Simulation summary

crystal & symmetry & method & per-axis rms displacement of Sr atoms from equilibrium at 0 K [Å] & per-axis rms displacement of Bi atoms from equilibrium at 0 K [Å] & per-axis rms displacement of Nb atoms from equilibrium at 0 K [Å] & per-axis rms displacement of O atoms from equilibrium at 0 K [Å] \\
\hline
Aurivillius-phase SrBi$_2$Nb$_2$O$_9$ & Cmc2$_1$, #36 & r2SCAN & 0.039 & 0.034 & 0.032 & 0.060 \\